LDA (VWN) gives fluorite-type CoSi2 (Fm-3m) (+1% biaxial strain in the (111) plane) a near-Fermi-level density of states (DOS, window half-width ≈ 0.2 eV) of 0.350 states/eV per atom and an average electron speed at the Fermi level of 7.367 10⁵ m/s.
r²SCAN predicts that Sc₃IrGa₂Al₃ (P6̄2m) has a near-Fermi-level density of states (DOS, window half-width ≈ 0.2 eV) of 0.324 states/eV per atom.
HSE predicts that ordered Ti₂CSi₀.₅Sn₀.₅ (P6̄m2) has a near-Fermi-level density of states (DOS, window half-width ≈ 0.2 eV) of 0.312 states/eV per atom.
GGA-PBEsol predicts that Hf₄IrAu (P4/mmm) (+1% uniaxial strain along [001]) has a near-Fermi-level density of states (DOS, window half-width ≈ 0.2 eV) of 0.511 states/eV per atom, a strain energy of 0.587 meV atom⁻¹ and a uniaxial stress σ (positive in tension) of 1.007 GPa.
SCAN gives NbPtAl2 (P4/mmm) (+1.5% uniaxial strain along [001]) (remark: doubtful: it relaxed to a cell whose proportions differ from the given one's by over 8%) a near-Fermi-level density of states (DOS, window half-width ≈ 0.2 eV) of 0.425 states/eV per atom, an average electron speed at the Fermi level of 5.218 10⁵ m/s, a strain energy of 1.327 meV atom⁻¹ and a uniaxial stress σ (positive in tension) of 1.786 GPa.
LDA gives Cu3AsSe3S (R3m) (at 1 GPa) a near-Fermi-level density of states (DOS, window half-width ≈ 0.2 eV) of 0.362 states/eV per atom.
v2-sregTM gives NiAs-type ScTe (+2% uniaxial strain along [1-100], other dimensions held) a near-Fermi-level density of states (DOS, window half-width ≈ 0.2 eV) of 0.847 states/eV per atom.
HSE predicts that HfAu3 (I4/mmm) has a near-Fermi-level density of states (DOS, window half-width ≈ 0.2 eV) of 0.384 states/eV per atom and an average electron speed at the Fermi level of 7.442 10⁵ m/s.
r²SCAN-L predicts that InAg (P6₃/mmc) has a near-Fermi-level density of states (DOS, window half-width ≈ 0.2 eV) of 0.451 states/eV per atom and an average electron speed at the Fermi level of 10.27 10⁵ m/s.
MS2 gives MgPtCuPb (F4̄3m) a near-Fermi-level density of states (DOS, window half-width ≈ 0.2 eV) of 0.284 states/eV per atom and an average electron speed at the Fermi level of 8.603 10⁵ m/s.
LDA+SOC predicts that Hf2RuPd (P4/mmm) has a near-Fermi-level density of states (DOS, window half-width ≈ 0.2 eV) of 0.735 states/eV per atom and an average electron speed at the Fermi level of 4.450 10⁵ m/s.
r²SCAN predicts that TaWMo₂ (Cmmm) has a near-Fermi-level density of states (DOS, window half-width ≈ 0.2 eV) of 0.400 states/eV per atom, an average electron speed at the Fermi level of 7.572 10⁵ m/s, an intraband plasma frequency ωp (isotropic average) of 6.918 eV and an orientation-averaged ρλ product of 9.543 10⁻¹⁶ Ω m².
GGA-PBEsol gives ZnGdPtGe₂ (I4̄m2) a near-Fermi-level density of states (DOS, window half-width ≈ 0.2 eV) of 0.278 states/eV per atom, a spin polarisation near the Fermi level of -26.14 % and a highest spin magnetic moment among all atomic sites of 6.973 μB.
r²SCAN predicts that Mo₂GaC MAX phase (P6₃/mmc) (-1% biaxial strain in the (0001) plane) has a near-Fermi-level density of states (DOS, window half-width ≈ 0.2 eV) of 0.520 states/eV per atom, a strain energy of 1.695 meV atom⁻¹ and a half-trace of the in-plane stress tensor (compression negative) of -2.263 GPa.
GGA-PBEsol gives ordered GaP₀.₂₅Sb₀.₇₅ (Cm) (-2.4% biaxial strain in the (001) plane) a near-Fermi-level density of states (DOS, window half-width ≈ 0.2 eV) of 0.037 states/eV per atom, a strain energy of 10.57 meV atom⁻¹ and a half-trace of the in-plane stress tensor (compression negative) of -2.778 GPa.
HSE12s predicts that TaW₂MoAs₄ (Amm2) (on the lattice of TaW2MoP4) has a near-Fermi-level density of states (DOS, window half-width ≈ 0.2 eV) of 0.269 states/eV per atom.
HSE gives ordered Hf₀.₅Zr₀.₅GeAs (P4mm) (remark: doubtful) a near-Fermi-level density of states (DOS, window half-width ≈ 0.2 eV) of 0.283 states/eV per atom.
MS-B86bl predicts that Zr₆PtSb₂ (P6̄2m) (+3.6% biaxial strain in the (11-20) plane) has a near-Fermi-level density of states (DOS, window half-width ≈ 0.2 eV) of 0.762 states/eV per atom, a strain energy of 33.00 meV atom⁻¹ and a half-trace of the in-plane stress tensor (compression negative) of 6.335 GPa.
rev-vdW-DF2 gives SrPdAuSi₂ (I4̄m2) (+2.4% uniaxial strain along [110]) a near-Fermi-level density of states (DOS, window half-width ≈ 0.2 eV) of 0.439 states/eV per atom, a strain energy of 2.382 meV atom⁻¹ and a uniaxial stress σ (positive in tension) of 1.652 GPa.
r²SCAN+rVV10 gives IrPtNiSi₃ (R3m) a near-Fermi-level density of states (DOS, window half-width ≈ 0.2 eV) of 0.476 states/eV per atom.
r²SCAN+rVV10 predicts that B2 VRu (Pm3̄m) has a near-Fermi-level density of states (DOS, window half-width ≈ 0.2 eV) of 1.507 states/eV per atom and an average electron speed at the Fermi level of 3.192 10⁵ m/s.
optB86b-vdW predicts that ordered Ag₂PdGa₀.₅Al₀.₅ (P6̄m2) has a near-Fermi-level density of states (DOS, window half-width ≈ 0.2 eV) of 0.397 states/eV per atom.
LDA (VWN) predicts that FeIrRhGe (F4̄3m) has a near-Fermi-level density of states (DOS, window half-width ≈ 0.2 eV) of 1.395 states/eV per atom, an average electron speed at the Fermi level of 1.784 10⁵ m/s, a spin polarisation near the Fermi level of -72.47 % and a highest spin magnetic moment among all atomic sites of 2.819 μB.
HISS predicts that TaGe (I41md) has a near-Fermi-level density of states (DOS, window half-width ≈ 0.2 eV) of 0.616 states/eV per atom and an average electron speed at the Fermi level of 2.924 10⁵ m/s.
AM05 gives NbPd (P4/nmm) a near-Fermi-level density of states (DOS, window half-width ≈ 0.2 eV) of 0.787 states/eV per atom and an average electron speed at the Fermi level of 3.620 10⁵ m/s.
optB86b-vdW predicts that Ta4NbW (C2/m) (+0.8% biaxial strain in the (010) plane) has a near-Fermi-level density of states (DOS, window half-width ≈ 0.2 eV) of 1.179 states/eV per atom.
WC predicts that CaNiGeSi₂ (I4mm) has a near-Fermi-level density of states (DOS, window half-width ≈ 0.2 eV) of 0.285 states/eV per atom.
GGA-PBEsol gives CuGeAsTe (R3m) (on the lattice of CuSiAsTe) a near-Fermi-level density of states (DOS, window half-width ≈ 0.2 eV) of 0.275 states/eV per atom and an average electron speed at the Fermi level of 4.760 10⁵ m/s.
vdW-DF-cx gives TaNb₂Au₃ (P4/mmm) (on the lattice of TaNb2Rh3) a near-Fermi-level density of states (DOS, window half-width ≈ 0.2 eV) of 0.623 states/eV per atom.
r²SCAN predicts that ordered PtSi₀.₇₅Ge₀.₂₅ (R3m) (remark: doubtful) has a near-Fermi-level density of states (DOS, window half-width ≈ 0.2 eV) of 0.161 states/eV per atom.
HSE predicts that HfInSeS (R3m) has a near-Fermi-level density of states (DOS, window half-width ≈ 0.2 eV) of 0.380 states/eV per atom and an average electron speed at the Fermi level of 5.669 10⁵ m/s.
vdW-DF-cx predicts that TaWMoAs₃ (R3) (on the lattice of TaWMoP3) has a near-Fermi-level density of states (DOS, window half-width ≈ 0.2 eV) of 0.487 states/eV per atom.